1. ordered Sn0.25Si0.75 in Cm: HISS calculated VBM–CBM gap 1.05 eV
2. AlB2-type manganese diboride: HISS calculated VBM–CBM gap 0.00 eV; vs experimental value: band gap = 0 eV (a metal, no gap)